First-principles data

## CuAu5Sn4 (space group I4), (110) surface, 17.8 Å film
r2SCAN+SOC results
vacuum work function: 4.42 eV